formula & symmetry & method & result \\
\hline
Ba2Mg2Sb2O & P63/mmc & r2SCAN+rVV10 & electron mass m* in the basal (ab) plane 0.25 m_e; electron effective mass along c 0.67 m_e \\
Na₂Sc₂PaS₆ & C2/m & r2SCAN & effective electron mass at 12° to the [101̄] direction 1.1 m_e; electron effective mass along the b axis 1.5 m_e; effective electron mass at 9° to the [101] direction 1.6 m_e \\
Ac₂MgSnO₆ & P2₁/c & r2SCAN & electron effective mass along the b axis 0.37 m_e; electron effective mass along a direction 8° from the reciprocal axis c* 0.42 m_e; effective electron mass at 8° to the a direction 0.44 m_e \\
Cs7Fe2O8 & P21/c & r2SCAN+U & effective mass of electrons along the crystallographic a axis 24 m_e \\